First-principles data

- MgHg2CdTe4 (No. 121), Li incorporated on the Cd sublattice, growth conditions most conducive to defect formation: r²SCAN+rVV10 with HSE06 band edges formation energy with Fermi level in mid gap 0.32 eV
- HfZrO4 (No. 7), Al incorporated on the Zr sublattice paired with Ga incorporated on the Hf sublattice, alloy with ordered site occupancy: DFT-r2SCAN metastable transition level above valence band (-1/-2) 0.40 eV
- HfS2 (No. 227), (100) slab, HfS2-terminated, with HfS2 beneath, from the bulk band edges: DFT-HSE06 electron affinity 5.1 eV
- BaMg2Bi2 (No. 164), Al incorporated on the Mg sublattice, growth conditions most conducive to defect formation: r²SCAN+rVV10 with HSE06 band edges formation energy with Fermi level in mid gap 0.49 eV
- monoclinic ZrO2 (P21/c), Al on Zr's site next to Y on Zr's site: DFT-HSE06 (remark: the host may rearrange around Al_Zr–Y_Zr(0); the host may rearrange around Al_Zr(+1)) binding energy (positive if they attract) (Al_Zr(+1) + Y_Zr(-1) → Al_Zr–Y_Zr(0)) 1.70 eV
- monoclinic LaVO4, native O interstitial: r²SCAN with HSE06 band edges (remark: further charges may be stable) unpaired electrons (charge +2) 0.00, unpaired electrons (charge +1) 1, unpaired electrons (charge 0) 0.00, unpaired electrons (charge -2) 0.00
- tetragonal SiS2 (No. 122), (112) slab, terminated by half a layer of S, with Si beneath, from the bulk band edges: DFT-HSE06 electron affinity 3.1 eV
- C16H12NiO12 (P-1), (102) surface, ending in H over half a plane of H, O, O and CO2, from the bulk band edges: DFT-HSE06 ionization energy 6.5 eV
- La5AuSe4 (No. 71), (105) slab, La5AuSe4-terminated, with La5AuSe4 beneath: r²SCAN+rVV10 tensile surface stress averaged over directions 1.2 N/m
- Y3Au3Bi4 (No. 220), Fe incorporated on the Y sublattice: r²SCAN+rVV10 with HSE06 band edges unpaired electrons (charge 0) 5, unpaired electrons (charge -1) 4, unpaired electrons (charge -2) 3
- Ba6RhO2 (No. 12): r²SCAN+rVV10 volume 43 Å³/atom
- β-Ga2O3, Be incorporated on the Ga sublattice paired with S incorporated on the O sublattice: DFT-HSE06 (remark: shallow levels aren't counted) highest stable charge 3 e, lowest stable charge -1 e
- Sr2TaN3 (No. 36), C incorporated on the N sublattice, 4a site at x = 0, y = 0.39, z = 0.13, growth conditions giving the lowest defect formation energy: r²SCAN with HSE06 band edges formation energy with Fermi level in mid gap 1.59 eV
- Gd(NO3)(OH)2 (No. 4), (100) slab, terminated by 2 O, with H beneath: r²SCAN+rVV10 outer atoms move out from slab middle (O) 0.10 Å
- Nd2NCl3 (No. 60), (110) slab, terminated by half a layer of Cl, with Cl beneath: DFT-r2SCAN surface energy 0.4 J/m2
- Na3Sr3GaP4 (No. 186), (10-10) slab, Sr-terminated, with 2 Na beneath, from the bulk band edges: DFT-HSE06 ionization energy 2.5 eV